Computed values

r2SCAN meta-GGA predicts that Au$_{5}$Ga (space group R32, #155) has an electronic density of states near the Fermi level (within about 0.2 eV) of 0.309 states/eV per atom.
DFT (PBEsol) gives TaW$_{4}$ (space group Fmmm, #69) a volume of 16.0 Å^3/atom.
PET-MAD-S 1.6 (machine-learned potential) gives Nb2Ti2CN3 (space group Cmmm) a formation energy of -1.42 eV atom⁻¹.
rigid-ion Morse (force field) gives Sr$_{2}$ZrSnO$_{6}$ (space group I4/m, #87) (-2% biaxial strain in the (110) plane) a strain energy of 13.39 meV/atom and an average in-plane stress (tensile positive) of -8.161 GPa.